Computed values

[hybrid DFT (HSE06)] monoclinic hafnium oxide, calcium–hydrogen defect pair (Ca_Hf–H_i), charge 0, spin 1/2, about C1 symmetry, nucleus: Hf with 7 O at 2.05 to 2.28 Å, 2.12 Å from the atom with the most spin (remark: this charge is never the stable one; the isotropic part lacks core polarization): ¹⁷⁷Hf A-tensor eigenvalue of smallest magnitude = -15.3 MHz, ¹⁷⁷Hf principal hyperfine coupling constant (middle by magnitude) = -16.0 MHz, ¹⁷⁷Hf A-tensor eigenvalue of largest magnitude = -17.6 MHz
[hybrid DFT (HSE06)] ordered Hf0.5Zr0.5O2 in Pc, fluorine–nitrogen defect pair (FO–NO), polar orthorhombic phase, Hf and Zr in alternate (001) planes, charge +1, spin 1/2, on the O site with 1 Hf and 2 Zr at a mean 2.11 Å and the O site with 2 Hf and 1 Zr at a mean 2.11 Å, about C1 symmetry, nucleus: Hf with 5 O at 2.04 to 2.20 Å, 1 N at 2.17 Å and 1 F at 2.31 Å, 2.17 Å from the atom with the most spin (remark: this charge is never the stable one; the isotropic part lacks core polarization): ¹⁷⁷Hf A-tensor eigenvalue of smallest magnitude = -16.2 MHz, ¹⁷⁷Hf principal hyperfine coupling constant (middle by magnitude) = -17.2 MHz, ¹⁷⁷Hf A-tensor eigenvalue of largest magnitude = -18.9 MHz